First-principles data

crystal & symmetry & theory & remark & density of states N(E) averaged over approximately EF ± 0.2 eV [states/eV per atom] \\
\hline
tetragonal ZrRuIr6 & P4/mmm & AM05 & - & 0.789 \\
tetragonal AgGa2Zn5 & I4/mmm & PBEsol & doubtful & 0.293 \\